Simulation summary

compound & symmetry & system & functional & remark & eigenvalue of A(²⁹Si) closest to zero [MHz] & ²⁹Si hyperfine parameter A2 (principal values ordered by magnitude) [MHz] & largest-magnitude principal component of A(²⁹Si) [MHz] \\
\hline
4H-SiC & P63mc & B on Si's site next to F on C's site, 4H polytype, charge +1, spin 1/2, on the hexagonal site of Si and the quasi-cubic site of C, about C1 symmetry, nucleus: Si with 3 C at 1.84 to 1.85 Å, with the most spin & HSE06 & this charge is never the stable one; the isotropic part lacks core polarization & -208 & -208 & -384 \\